DFT results

Th2SiN4 (P21/m) / r2SCAN / volumetric mass density 8.50 g/cm³ / crystal binding energy relative to isolated atoms 6.71 eV atom⁻¹
Hg6(B3O6)(BO3) (R3) / r2SCAN / volumetric mass density 7.31 g/cm³ / crystal binding energy relative to isolated atoms 4.26 eV atom⁻¹
KHg2-type SrAl2 / r2SCAN / volumetric mass density 3.12 g/cm³ / energy above the convex hull of competing phases -9 meV/atom / crystal binding energy relative to isolated atoms 3.29 eV atom⁻¹ / density of states at the Fermi level 0.17 per eV per atom [measured: density = 3.12 g/cm³ (orthorhombic)]
Cs2KBi (P63/mmc) / r2SCAN / volumetric mass density 3.99 g/cm³ / energy above the convex hull of competing phases -8 meV/atom / crystal binding energy relative to isolated atoms 1.65 eV atom⁻¹
Mg2HgGa (Fm-3m) / PBEsol / volumetric mass density 6.77 g/cm³ / density of states at the Fermi level 0.38 per eV per atom
KMgHF2 (Pmma) / r2SCAN+rVV10 / volumetric mass density 2.73 g/cm³ / energy above the convex hull of competing phases 13 meV/atom / crystal binding energy relative to isolated atoms 3.90 eV atom⁻¹
Nb2BAs (P63/mmc) / r2SCAN / volumetric mass density 7.57 g/cm³ / energy above the convex hull of competing phases 21 meV/atom / density of states at the Fermi level 0.29 per eV per atom
LiSCN (Pmn21) / r2SCAN / volumetric mass density 1.77 g/cm³ / energy above the convex hull of competing phases 154 meV/atom / crystal binding energy relative to isolated atoms 4.65 eV atom⁻¹
PdSeS (P21/c) / r2SCAN+rVV10 / volumetric mass density 5.84 g/cm³ / energy above the convex hull of competing phases 22 meV/atom / crystal binding energy relative to isolated atoms 3.72 eV atom⁻¹
cubic GeTe / optB86b-vdW / volumetric mass density 6.25 g/cm³ / energy above the convex hull of competing phases 14 meV/atom [measured: density = 6.16 g/cm³ (cubic, 298 K)]
KLi4Sb4 (Immm) / r2SCAN+rVV10 / volumetric mass density 4.40 g/cm³ / energy above the convex hull of competing phases 91 meV/atom / crystal binding energy relative to isolated atoms 2.54 eV atom⁻¹ / density of states at the Fermi level 0.22 per eV per atom
TaW3N (P4/nmm) / r2SCAN / volumetric mass density 17.94 g/cm³ / energy above the convex hull of competing phases 55 meV/atom / crystal binding energy relative to isolated atoms 7.82 eV atom⁻¹ / density of states at the Fermi level 0.20 per eV per atom
LiB3O5 (I-42d) / r2SCAN+rVV10 / volumetric mass density 1.73 g/cm³ / energy above the convex hull of competing phases 27 meV/atom / crystal binding energy relative to isolated atoms 6.46 eV atom⁻¹ [measured: LiB3O5 (Pna21): density = 2.4 g/cm³ (single crystal)]
NbOBr2 (P2) / r2SCAN+D4 / volumetric mass density 4.46 g/cm³
CeThO4 (R-3m) / r2SCAN / volumetric mass density 8.60 g/cm³ / energy above the convex hull of competing phases 9 meV/atom / crystal binding energy relative to isolated atoms 7.49 eV atom⁻¹
NaAgIn4Pb (P4/nmm) / r2SCAN+rVV10 / volumetric mass density 7.56 g/cm³ / energy above the convex hull of competing phases 25 meV/atom / crystal binding energy relative to isolated atoms 2.66 eV atom⁻¹ / density of states at the Fermi level 0.38 per eV per atom